Computed values

decomposition of adsorbed Mo(cyclo[CCHCHCHCH]) to an adsorbed molybdenum atom and adsorbed cyclo[CCHCHCHCH] on the silicon-terminated (110) surface of Mo3Si; optB88-vdW//rev-vdW-DF2 (remark: this method puts whole depositions too far uphill); energy change of the surface reaction, each species adsorbed on its own: 1.55 eV